{"compound": "substitutional I on the Si site 4.5 Å below the Mo/Si-terminated (110) surface of tetragonal MoSi2", "method": "rev-vdW-DF2", "height of I relative to the top atomic plane of the clean surface [angstrom]": -4.49, "deviation of the iodine atom from the regular lattice position [angstrom]": 0.06, "nearest I–Mo separation [angstrom]": 2.64, "nearest I–Si separation [angstrom]": 2.75, "Bader charge of the iodine atom [e]": -0.29, "max. host atom displacement [angstrom]": 0.25}